Simulation summary

BCl3 in P6_3/m, #176 by r²SCAN+rVV10 -> density 1.96 g/cm^3, ΔE vs. competing phases -358 meV per atom, energy of cohesion 3.73 eV/atom [experimental value: BCl3 (hexagonal, P63): density 1.8 g/cm³ (calculated from unit cell)]
WO3 in P6 by r2SCAN -> total magnetic moment per atom 0.0 Bohr magnetons per atom